Q: What does r²SCAN+rVV10 give for Ni$_4$AlSi (nickel aluminum silicide) (space group P$\bar{6}$m2) (remark: doubtful: it includes the strain energy of another functional's geometry)?
A: The E$_f$ is -0.48 eV atom⁻¹.

Task: estimate the vdW-DF-cx result for the Lu-Pt-Cd compound LuPtCd$_2$ (space group P4/mmm) (remark: doubtful: it includes the strain energy of another functional's geometry).
Answer: E$_f$ -0.51 eV atom⁻¹

Q: What does PET-OMat-S (machine-learned potential) give for MgTi$_{11}$Si$_8$ (magnesium titanium silicide) (space group P4/m)?
A: The E$_f$ is -0.71 eV atom⁻¹.

Q: What does GGA-PBE give for YScIn$_2$N$_4$ (yttrium scandium indium nitride) (space group P2/m) (remark: doubtful: it includes the strain energy of another functional's geometry)?
A: The E$_f$ is -0.70 eV atom⁻¹.

Q: What does MACE-MPA-0 (machine-learned potential) give for Cs$_4$Pb$_3$GeBr$_{12}$ (space group Im$\bar{3}$m)?
A: The E$_f$ is -1.40 eV atom⁻¹.

Q: What does r²SCAN give for ScInAl2O6 (space group P-3m1) (remark: doubtful: it includes the strain energy of another functional's geometry)?
A: The E$_f$ is -3.04 eV atom⁻¹.

Task: estimate the GGA-PBE result for BiSbTe$_4$ (space group C2/m) (remark: doubtful: it includes the strain energy of another functional's geometry).
Answer: E$_f$ -0.04 eV atom⁻¹

Task: estimate the GGA-PBE result for HgZnGa4S8 (space group C2).
Answer: E$_f$ -0.62 eV atom⁻¹

Task: estimate the PET-MAD-S 1.6 (machine-learned potential) result for RuRhAl2 (space group P2/m).
Answer: E$_f$ -0.99 eV atom⁻¹

Q: What does LDA give for BaSr$_7$Zn$_4$S$_{12}$ (barium strontium zinc sulfide) (space group Pm) (remark: doubtful: it includes the strain energy of another functional's geometry)?
A: The E$_f$ is -1.80 eV atom⁻¹.

Task: estimate the GGA-PBEsol result for Ag$_2$AuCl$_3$ (silver gold chloride) (space group P$\bar{3}$m1).
Answer: E$_f$ -0.20 eV atom⁻¹

Task: estimate the r²SCAN+rVV10 result for SnCd$_2$SeTe$_2$ (space group P3m1) (remark: doubtful: it includes the strain energy of another functional's geometry).
Answer: E$_f$ -0.43 eV atom⁻¹

Q: What does GGA-PBEsol give for SiGe$_5$Sb$_8$ (space group Pm)?
A: The E$_f$ is 0.29 eV atom⁻¹.

Q: What does PBEsol+D3 give for GaAl$_2$N$_3$ (gallium aluminum nitride) (space group P3m1) (ordering with P3m1 symmetry, 17% of pairs unlike) (remark: doubtful: it includes the strain energy of another functional's geometry)?
A: The E$_f$ is -1.18 eV atom⁻¹.

Q: What does GGA-PBEsol give for Al$_2$PSb (space group R3m)?
A: The E$_f$ is -0.27 eV atom⁻¹.

Task: estimate the GGA-PBE result for CdMnTe$_2$ (cadmium manganese telluride) (space group P$\bar{3}$m1) (remark: not the ground state).
Answer: E$_f$ -0.16 eV atom⁻¹